## tetragonal IrFe₄Ti₅ (space group No. 123)
r2SCAN meta-GGA results
total DOS at the Fermi energy calculated with SOC: 0.55 per eV per atom
E_coh (SOC): 5.19 eV/atom

## hexagonal NiLaSbH₂ (space group No. 194)
r2SCAN meta-GGA results
total DOS at the Fermi energy calculated with SOC: 0.11 per eV per atom

## monoclinic IrCo₂La₈ (space group No. 12)
r2SCAN meta-GGA results
total DOS at the Fermi energy calculated with SOC: 0.95 per eV per atom
E_coh (SOC): 4.37 eV/atom

## monoclinic BiY₄SeS₂ (space group No. 10)
r2SCAN meta-GGA results
total DOS at the Fermi energy calculated with SOC: 0.35 per eV per atom

## Ta6Mo5Cr (space group Immm)
r2SCAN meta-GGA results
total DOS at the Fermi energy calculated with SOC: 0.55 per eV per atom

## orthorhombic Ir₂Mg₄LaCa (space group No. 38)
r2SCAN meta-GGA results
total DOS at the Fermi energy calculated with SOC: 0.50 per eV per atom
E_coh (SOC): 3.61 eV/atom

## tetragonal AlCuHf₂ (space group No. 123)
r2SCAN meta-GGA results
total DOS at the Fermi energy calculated with SOC: 0.60 per eV per atom
E_coh (SOC): 5.13 eV/atom

## tetragonal Ni₂TiHf₂ (space group No. 127)
r2SCAN meta-GGA results
total DOS at the Fermi energy calculated with SOC: 0.97 per eV per atom
E_coh (SOC): 5.50 eV/atom